An O atom (bonded to 1 In, 1 Ga and 2 Zn; 3.36 Å from the defect) at an O vacancy (charge +2; the missing O was bonded to 2 In and 1 Zn; nearest metals Zn at 2.0 Å, In at 2.5 Å, In at 2.6 Å, Zn at 2.8 Å and Zn at 3.0 Å) in a-InGaZnO4 obtained at a quenching rate of 270 K ps⁻¹ was studied in HSE06 on r²SCAN geometries (remark: such values missed their lab check; a learned potential made the glass; includes a lasting rearrangement of the glass), where its C_Q(¹⁷O) equals 5.06 MHz.